formula & symmetry & functional & average Bader volume of Tl [Å3] & average Bader volume of In [Å3] & average Bader volume of I [Å3] \\
\hline
monoclinic TlIn2I3 & P21/m & r2SCAN+rVV10 & 30.2 & 28.4 & 44.8 \\